Simulation summary

RuCl adsorbed on an aluminum-terminated RuAl(100) slab precovered with 5.6 carbon atoms per nm², simulation cell of 1.07 nm² in the surface plane by rev-vdW-DF2 (remark: the surface itself rearranges; the layer rearranges into a higher form than its reference, and a lower one may exist) → shortest adsorbate-to-substrate Ru–Al bond distance 2.56 Å, shortest Ru_ads–Ru_surf distance 2.80 Å, shortest adsorbate-to-substrate Cl–Al bond distance 2.40 Å, d(Ru–Cl) in the adsorbate 2.45 Å